Calculated properties

According to DFT (r2SCAN), the (010) surface plane of monoclinic Ca8Zn7SnO16 in Cm has a surface energy of 1.01 J/m2.
According to r2SCAN+rVV10, the (110) surface plane of orthorhombic HfTi2O6 in Pbcn (differently terminated) has a surface energy of 1.55 J/m2.
According to DFT (r2SCAN), the (111) surface plane of tetragonal NbZnAl2 in P4/mmm has a surface energy of 1.26 J/m2.
According to DFT (r2SCAN), the (101) surface plane of tetragonal TaNbO4 in I41 (remark: may be polar) has a surface energy of 1.25 J/m2.
At the r2SCAN+rVV10 level, the (110) surface plane of cubic Zr3AlO in Pm-3m shows a surface energy of 1.79 J/m2.
According to DFT-PBEsol, the (101) surface plane of tetragonal Nb5Si3 in I4/mcm has a surface energy of 2.81 J/m2.
At the DFT (r2SCAN) level, the (100) surface plane of monoclinic Ba15SrZr12Ti4O48 in Cm shows a surface energy of 1.15 J/m2.
At the DFT (r2SCAN) level, the (100) surface plane of monoclinic La3O3Se in C2/m shows a surface energy of 0.45 J/m2.
According to DFT (r2SCAN), the (010) surface of TeSeO4 in Ima2 has a surface energy of 0.42 J/m2.
According to DFT (r2SCAN), the (010) surface plane of monoclinic LiGdMo2O8 in P2/c has a surface energy of 0.38 J/m2.
According to DFT (r2SCAN), the (11-20) surface plane of hexagonal Hf5Sb3 in P63/mcm has a surface energy of 1.19 J/m2.
According to DFT (r2SCAN), the (0001) surface of Mg2Ni3P in R-3m (another cut, no spin) has a surface energy of 1.42 J/m2.
According to DFT (r2SCAN), the (011) surface plane of monoclinic Mg15CdTe8S8 in C2 has a surface energy of 0.48 J/m2.
According to DFT (r2SCAN), the (211) surface plane of tetragonal LiNd2Si2 in P4/mbm has a surface energy of 1.07 J/m2.
At the r2SCAN+U level, the (100) surface plane of tetragonal NiTa2O6 in P42/mnm shows a surface energy of 1.34 J/m2.
At the DFT (r2SCAN) level, the (010) surface plane of monoclinic Zn16TeSe15 in Cm shows a surface energy of 0.36 J/m2.
At the DFT (r2SCAN) level, the (210) surface plane of tetragonal Hf2Ti3Si4 in P41212 shows a surface energy of 2.29 J/m2.
At the DFT (r2SCAN) level, the (103) surface of MgNiIr in Imma shows a surface energy of 1.95 J/m2.
According to DFT (r2SCAN), the (10-11) surface plane of rhombohedral Pd3AuGa4 in R3 has a surface energy of 1.02 J/m2.
At the DFT (r2SCAN) level, the (201) surface of NiZr2S4 in Cm (no spin) (remark: may be polar) shows a surface energy of 0.48 J/m2.
At the DFT (r2SCAN) level, the (0001) surface plane of hexagonal CsPrO2 in P63/mmc (remark: may be polar) shows a surface energy of 1.51 J/m2.
At the r2SCAN+rVV10 level, the (112) surface of Er5Tl3 in I4/mcm shows a surface energy of 1.25 J/m2.
According to r2SCAN+rVV10, the (001) surface plane of tetragonal PbBiSe2F in P4/nmm has a surface energy of 0.29 J/m2.
At the DFT (r2SCAN) level, the (01-15) surface of CdSn2As2 in R-3m shows a surface energy of 0.41 J/m2.